Task: estimate the r2SCAN result for ZrNb3Fe8 in P-4m2.
Answer: ρ 8.08 g cm⁻³, cohesive energy 5.25 eV/atom and density of states at the Fermi level 0.778 per eV per atom

Q: What does r2SCAN+U give for Al$_2$Mo$_4$O$_9$ in P$\bar{3}$c1?
A: The ρ is 6.00 g cm⁻³ and the formation energy ΔE$_{cp}$ relative to the most competing phases is 32 meV per atom.

Q: What does r2SCAN give for BaHgGe$_2$O$_6$ in P$\bar{1}$?
A: The ρ is 6.32 g cm⁻³, the formation energy ΔE$_{cp}$ relative to the most competing phases is 44 meV per atom and the cohesive energy is 4.58 eV/atom.

Task: estimate the r2SCAN result for Ti$_2$RhCu$_2$Ge$_2$Si$_2$ in Cmce.
Answer: ρ 6.80 g cm⁻³, formation energy ΔE$_{cp}$ relative to the most competing phases 233 meV per atom, cohesive energy 4.72 eV/atom and density of states at the Fermi level 0.50 per eV per atom